Calculated properties

Crystal	Symmetry	Case	Functional	Remark	Result
Fe₂VCSn	P4/mmm, no. 123	-	rMGGAC	not the ground state	density of states within about 0.2 eV of the Fermi level 0.640 states/eV per atom; spin polarisation near the Fermi level -70.72 %; largest spin moment on one atom 2.368 μB
Ti₄SnC₂Se	P6̄m2, no. 187	at 20 GPa	TM	-	density of states within about 0.2 eV of the Fermi level 0.357 states/eV per atom
W₃Pt	Pm3̄n, no. 223	+2% biaxial strain in the (001) plane, other dimensions held	TM	-	density of states within about 0.2 eV of the Fermi level 0.938 states/eV per atom; energy relative to the unstrained cell 28.94 meV/atom; mean in-plane stress, positive in tension 14.17 GPa
PuS	Pm3̄m, no. 221	-	DFT-LDA	-	density of states within about 0.2 eV of the Fermi level 2.073 states/eV per atom; mean Fermi velocity 1.324 10⁵ m/s; spin polarisation near the Fermi level 84.06 %; shear modulus (Hill average) 54.25 GPa; Young's modulus (Hill average) 139.7 GPa; elastic constant C11 177.5 GPa
CrFeIr2	Pmmm	+3% biaxial strain in the (001) plane, other dimensions held	DFT (PBEsol)	doubtful	density of states within about 0.2 eV of the Fermi level 1.051 states/eV per atom; mean Fermi velocity 3.212 10⁵ m/s; spin polarisation near the Fermi level -8.70 %; largest spin moment on one atom 2.559 μB; magnetocrystalline anisotropy (positive for an easy axis) -0.426 meV/atom; magnetocrystalline anisotropy per volume (positive for an easy axis) -5.073 MJ/m³
Sn4C2TeSe	P-6m2	-	LDA (VWN)	-	density of states within about 0.2 eV of the Fermi level 0.436 states/eV per atom
TiSnPtTe6	Cm	-	TPSS	-	density of states within about 0.2 eV of the Fermi level 0.332 states/eV per atom
Ni₂CoTaO₆	R3, no. 146	-	DFT (PBEsol)	-	density of states within about 0.2 eV of the Fermi level 0.678 states/eV per atom; spin polarisation near the Fermi level -85.15 %; largest spin moment on one atom 2.620 μB
Cu₂AuSn	P4/mmm, no. 123	-	LAK	-	density of states within about 0.2 eV of the Fermi level 0.277 states/eV per atom
Ti2NbMoC3	Cm	-	TM	-	density of states within about 0.2 eV of the Fermi level 0.413 states/eV per atom
Ta₃W₂Ru₃	Imm2, no. 44	-	DFT (PBEsol)	-	density of states within about 0.2 eV of the Fermi level 0.977 states/eV per atom
CrRu₃	Pm3̄m, no. 221	+2.4% uniaxial strain along [001]	GW (G0W0@PBE)	-	density of states within about 0.2 eV of the Fermi level 0.927 states/eV per atom; mean Fermi velocity 4.248 10⁵ m/s